r2SCAN+D3(BJ) run on trigonal Ca2 In2 S5 (space group P-3m1), two-dimensional structure, layer number N = 1 finished: average electron effective mass = 0.23 m₀
mBEEF run on trigonal TaB2 (tantalum diboride) (space group P-3m1), Ba replacing Ta (BaTa), 1 in every 18 substituted (remark: doubtful: it includes the strain energy of another functional's geometry) finished: energy of substitution = 7.3 eV
PET-OMat-S (machine-learned potential) run on B2 YbZn, Al replacing Zn (AlZn), 1 in every 16 substituted finished: energy of substitution = -0.1 eV
mBEEF run on auricupride (AuCu3) finished: density of states N(E) averaged over approximately E_F ± 0.4 eV = 0.282 states/eV per atom